## Br1 H1 O1 Sr1(010) [#12], film 8.5 angstroms in thickness
HISS results
calculated E<sub>g</sub>^dir: 6.125 eV

## NiAs-type BaO(10-10) [#194], film 6.5 angstroms in thickness
BLYP results
remark: doubtful
calculated E<sub>g</sub>^dir: 1.940 eV
observed: bulk BaO (NaCl type, Fm-3m): smallest direct gap 3.98 eV (single crystal, 2 K, direct gap at X point)

## As1 In3 P2(100) [#31], film 10.5 angstroms in thickness
rVV10 results
calculated E<sub>g</sub>^dir: 0.800 eV

## Ba4 S1 Se3(11-20) [#166], film 11.5 angstroms in thickness
HSE06 results
calculated E<sub>g</sub>^dir: 2.409 eV